First-principles data

With r2SCAN+U, we obtain for Fe$_3$Li$_2$O$_8$Sn (space group Cc) a F$_{vib}$(50 K) of 70 meV/atom, a F$_{vib}$(100 K) of 69 meV/atom, a F$_{vib}$(200 K) of 62 meV/atom, a F$_{vib}$(298 K) of 49 meV/atom, a F$_{vib}$(600 K) of -28 meV/atom and a F$_{vib}$(1000 K) of -185 meV/atom.
Calculations on TiW$_7$ (space group P4/mmm) with r2SCAN yield a F$_{vib}$(50 K) of 33 meV/atom, a F$_{vib}$(100 K) of 30 meV/atom, a F$_{vib}$(200 K) of 14 meV/atom, a F$_{vib}$(298 K) of -13 meV/atom, a F$_{vib}$(600 K) of -139 meV/atom and a F$_{vib}$(1000 K) of -365 meV/atom.
With r2SCAN, we obtain for Ni$_4$SnZr (space group F$\bar{4}$3m) a F$_{vib}$(50 K) of 31 meV/atom, a F$_{vib}$(100 K) of 27 meV/atom, a F$_{vib}$(200 K) of 8 meV/atom, a F$_{vib}$(298 K) of -23 meV/atom, a F$_{vib}$(600 K) of -158 meV/atom and a F$_{vib}$(1000 K) of -396 meV/atom.
With r2SCAN+U, we obtain for SrNi2F6 (space group P-31m) a F$_{vib}$(50 K) of 48 meV/atom, a F$_{vib}$(100 K) of 46 meV/atom, a F$_{vib}$(200 K) of 33 meV/atom, a F$_{vib}$(298 K) of 11 meV/atom, a F$_{vib}$(600 K) of -95 meV/atom and a F$_{vib}$(1000 K) of -293 meV/atom.
With r2SCAN, we obtain for INaO$_3$ (space group Pnma) a F$_{vib}$(50 K) of 59 meV/atom, a F$_{vib}$(100 K) of 56 meV/atom, a F$_{vib}$(200 K) of 43 meV/atom, a F$_{vib}$(298 K) of 21 meV/atom, a F$_{vib}$(600 K) of -83 meV/atom and a F$_{vib}$(1000 K) of -277 meV/atom.
With r2SCAN, we obtain for BiLaO$_6$Sn (space group P$\bar{3}$1c) a F$_{vib}$(50 K) of 60 meV/atom, a F$_{vib}$(100 K) of 58 meV/atom, a F$_{vib}$(200 K) of 47 meV/atom, a F$_{vib}$(298 K) of 28 meV/atom, a F$_{vib}$(600 K) of -67 meV/atom and a F$_{vib}$(1000 K) of -249 meV/atom.
With r2SCAN, we obtain for Ti7TaC8 (space group Fm-3m) a F$_{vib}$(50 K) of 82 meV/atom, a F$_{vib}$(100 K) of 81 meV/atom, a F$_{vib}$(200 K) of 77 meV/atom, a F$_{vib}$(298 K) of 66 meV/atom, a F$_{vib}$(600 K) of 1 meV/atom and a F$_{vib}$(1000 K) of -140 meV/atom.
With r2SCAN, we obtain for BaAlH5 (space group Pna21) a F$_{vib}$(50 K) of 143 meV/atom, a F$_{vib}$(100 K) of 141 meV/atom, a F$_{vib}$(200 K) of 134 meV/atom, a F$_{vib}$(298 K) of 123 meV/atom, a F$_{vib}$(600 K) of 66 meV/atom and a F$_{vib}$(1000 K) of -52 meV/atom.
With r2SCAN+rVV10, we obtain for La2ZnS4 (space group Pnma) a F$_{vib}$(50 K) of 32 meV/atom, a F$_{vib}$(100 K) of 27 meV/atom, a F$_{vib}$(200 K) of 8 meV/atom, a F$_{vib}$(298 K) of -23 meV/atom, a F$_{vib}$(600 K) of -159 meV/atom and a F$_{vib}$(1000 K) of -398 meV/atom.
With r2SCAN, we obtain for Ba$_3$H$_{12}$Ir$_2$ (space group P$\bar{3}$m1) a F$_{vib}$(50 K) of 150 meV/atom, a F$_{vib}$(100 K) of 148 meV/atom, a F$_{vib}$(200 K) of 137 meV/atom, a F$_{vib}$(298 K) of 122 meV/atom, a F$_{vib}$(600 K) of 52 meV/atom and a F$_{vib}$(1000 K) of -82 meV/atom.
With r2SCAN, we obtain for glaserite K$_3$NaO$_8$S$_2$ a F$_{vib}$(50 K) of 77 meV/atom, a F$_{vib}$(100 K) of 74 meV/atom, a F$_{vib}$(200 K) of 60 meV/atom, a F$_{vib}$(298 K) of 39 meV/atom, a F$_{vib}$(600 K) of -60 meV/atom and a F$_{vib}$(1000 K) of -243 meV/atom.
With r2SCAN, we obtain for BaP$_8$ (space group P$\bar{1}$) a F$_{vib}$(50 K) of 49 meV/atom, a F$_{vib}$(100 K) of 46 meV/atom, a F$_{vib}$(200 K) of 32 meV/atom, a F$_{vib}$(298 K) of 10 meV/atom, a F$_{vib}$(600 K) of -99 meV/atom and a F$_{vib}$(1000 K) of -301 meV/atom.
Calculations on Ag$_3$TaTe$_4$ (space group P$\bar{4}$3m) with r2SCAN+rVV10 yield a F$_{vib}$(50 K) of 19 meV/atom, a F$_{vib}$(100 K) of 11 meV/atom, a F$_{vib}$(200 K) of -19 meV/atom, a F$_{vib}$(298 K) of -61 meV/atom, a F$_{vib}$(600 K) of -233 meV/atom and a F$_{vib}$(1000 K) of -521 meV/atom.
Calculations on Ca$_2$CuMg$_2$P$_3$ (space group P6$_3$/mmc) with r2SCAN yield a F$_{vib}$(50 K) of 41 meV/atom, a F$_{vib}$(100 K) of 39 meV/atom, a F$_{vib}$(200 K) of 25 meV/atom, a F$_{vib}$(298 K) of 2 meV/atom, a F$_{vib}$(600 K) of -111 meV/atom and a F$_{vib}$(1000 K) of -319 meV/atom.
With r2SCAN+rVV10, we obtain for Ba$_6$S$_2$SeTe$_3$ (space group C2/m) a F$_{vib}$(50 K) of 17 meV/atom, a F$_{vib}$(100 K) of 10 meV/atom, a F$_{vib}$(200 K) of -20 meV/atom, a F$_{vib}$(298 K) of -62 meV/atom, a F$_{vib}$(600 K) of -235 meV/atom and a F$_{vib}$(1000 K) of -524 meV/atom.
Calculations on Br$_2$Fr (space group I4/mmm) with r2SCAN+rVV10 yield a F$_{vib}$(50 K) of 9 meV/atom, a F$_{vib}$(100 K) of -3 meV/atom, a F$_{vib}$(200 K) of -45 meV/atom, a F$_{vib}$(298 K) of -99 meV/atom, a F$_{vib}$(600 K) of -308 meV/atom and a F$_{vib}$(1000 K) of -645 meV/atom.
With r2SCAN+U, we obtain for Cl$_6$K$_2$U (space group P$\bar{1}$) a F$_{vib}$(50 K) of 22 meV/atom, a F$_{vib}$(100 K) of 14 meV/atom, a F$_{vib}$(200 K) of -14 meV/atom, a F$_{vib}$(298 K) of -53 meV/atom, a F$_{vib}$(600 K) of -218 meV/atom and a F$_{vib}$(1000 K) of -496 meV/atom.
With r2SCAN, we obtain for Rh$_2$Ta (space group Pnma) a F$_{vib}$(50 K) of 27 meV/atom, a F$_{vib}$(100 K) of 23 meV/atom, a F$_{vib}$(200 K) of 2 meV/atom, a F$_{vib}$(298 K) of -30 meV/atom, a F$_{vib}$(600 K) of -172 meV/atom and a F$_{vib}$(1000 K) of -419 meV/atom.
Calculations on Cl$_5$Cs$_3$Zn (space group I4/mcm) with r2SCAN+rVV10 yield a F$_{vib}$(50 K) of 19 meV/atom, a F$_{vib}$(100 K) of 11 meV/atom, a F$_{vib}$(200 K) of -20 meV/atom, a F$_{vib}$(298 K) of -62 meV/atom, a F$_{vib}$(600 K) of -236 meV/atom and a F$_{vib}$(1000 K) of -527 meV/atom.
Calculations on BaSrGa4O8 (space group Imm2) with r2SCAN yield a F$_{vib}$(50 K) of 63 meV/atom, a F$_{vib}$(100 K) of 60 meV/atom, a F$_{vib}$(200 K) of 49 meV/atom, a F$_{vib}$(298 K) of 29 meV/atom, a F$_{vib}$(600 K) of -68 meV/atom and a F$_{vib}$(1000 K) of -252 meV/atom.
Calculations on B$_2$Ba$_2$O$_6$Zn (space group R$\bar{3}$m) with r2SCAN yield a F$_{vib}$(50 K) of 81 meV/atom, a F$_{vib}$(100 K) of 79 meV/atom, a F$_{vib}$(200 K) of 67 meV/atom, a F$_{vib}$(298 K) of 49 meV/atom, a F$_{vib}$(600 K) of -42 meV/atom and a F$_{vib}$(1000 K) of -214 meV/atom.
With r2SCAN+U, we obtain for Li2MnF6 (space group P-3m1) a F$_{vib}$(50 K) of 62 meV/atom, a F$_{vib}$(100 K) of 61 meV/atom, a F$_{vib}$(200 K) of 53 meV/atom, a F$_{vib}$(298 K) of 37 meV/atom, a F$_{vib}$(600 K) of -50 meV/atom and a F$_{vib}$(1000 K) of -221 meV/atom.
With r2SCAN+U, we obtain for brownmillerite Co$_2$La$_2$O$_5$ a F$_{vib}$(50 K) of 51 meV/atom, a F$_{vib}$(100 K) of 48 meV/atom, a F$_{vib}$(200 K) of 35 meV/atom, a F$_{vib}$(298 K) of 13 meV/atom, a F$_{vib}$(600 K) of -93 meV/atom and a F$_{vib}$(1000 K) of -290 meV/atom.
Calculations on Mn$_2$O$_8$PbSn (space group Cmmm) with r2SCAN+U yield a F$_{vib}$(50 K) of 71 meV/atom, a F$_{vib}$(100 K) of 70 meV/atom, a F$_{vib}$(200 K) of 62 meV/atom, a F$_{vib}$(298 K) of 47 meV/atom, a F$_{vib}$(600 K) of -33 meV/atom and a F$_{vib}$(1000 K) of -194 meV/atom.
Calculations on spinel CdIn$_2$O$_4$ with r2SCAN yield a F$_{vib}$(50 K) of 57 meV/atom, a F$_{vib}$(100 K) of 55 meV/atom, a F$_{vib}$(200 K) of 44 meV/atom, a F$_{vib}$(298 K) of 25 meV/atom, a F$_{vib}$(600 K) of -72 meV/atom and a F$_{vib}$(1000 K) of -256 meV/atom.
Calculations on LaSeCl (space group Pnma) with r2SCAN+rVV10 yield a F$_{vib}$(50 K) of 26 meV/atom, a F$_{vib}$(100 K) of 21 meV/atom, a F$_{vib}$(200 K) of -1 meV/atom, a F$_{vib}$(298 K) of -34 meV/atom, a F$_{vib}$(600 K) of -179 meV/atom and a F$_{vib}$(1000 K) of -431 meV/atom.
Calculations on NiP (space group Pbca) with r2SCAN yield a F$_{vib}$(50 K) of 47 meV/atom, a F$_{vib}$(100 K) of 46 meV/atom, a F$_{vib}$(200 K) of 35 meV/atom, a F$_{vib}$(298 K) of 15 meV/atom, a F$_{vib}$(600 K) of -87 meV/atom and a F$_{vib}$(1000 K) of -280 meV/atom.
Calculations on Cu$_2$Na$_2$O$_{11}$Si$_4$ (space group P$\bar{1}$) with r2SCAN yield a F$_{vib}$(50 K) of 86 meV/atom, a F$_{vib}$(100 K) of 84 meV/atom, a F$_{vib}$(200 K) of 76 meV/atom, a F$_{vib}$(298 K) of 62 meV/atom, a F$_{vib}$(600 K) of -15 meV/atom and a F$_{vib}$(1000 K) of -169 meV/atom.
Calculations on N$_6$Nb$_5$ (space group P6$_3$/mcm) with r2SCAN yield a F$_{vib}$(50 K) of 73 meV/atom, a F$_{vib}$(100 K) of 72 meV/atom, a F$_{vib}$(200 K) of 65 meV/atom, a F$_{vib}$(298 K) of 51 meV/atom, a F$_{vib}$(600 K) of -25 meV/atom and a F$_{vib}$(1000 K) of -182 meV/atom.
Calculations on AgO$_3$Ru (space group R$\bar{3}$) with r2SCAN yield a F$_{vib}$(50 K) of 58 meV/atom, a F$_{vib}$(100 K) of 55 meV/atom, a F$_{vib}$(200 K) of 43 meV/atom, a F$_{vib}$(298 K) of 22 meV/atom, a F$_{vib}$(600 K) of -79 meV/atom and a F$_{vib}$(1000 K) of -269 meV/atom.
With r2SCAN+rVV10, we obtain for AgInGeS4 (space group I-4) a F$_{vib}$(50 K) of 37 meV/atom, a F$_{vib}$(100 K) of 32 meV/atom, a F$_{vib}$(200 K) of 12 meV/atom, a F$_{vib}$(298 K) of -18 meV/atom, a F$_{vib}$(600 K) of -152 meV/atom and a F$_{vib}$(1000 K) of -387 meV/atom.
Calculations on ErCu4Ag (space group F-43m) with r2SCAN yield a F$_{vib}$(50 K) of 26 meV/atom, a F$_{vib}$(100 K) of 22 meV/atom, a F$_{vib}$(200 K) of 0.0 meV/atom, a F$_{vib}$(298 K) of -33 meV/atom, a F$_{vib}$(600 K) of -177 meV/atom and a F$_{vib}$(1000 K) of -427 meV/atom.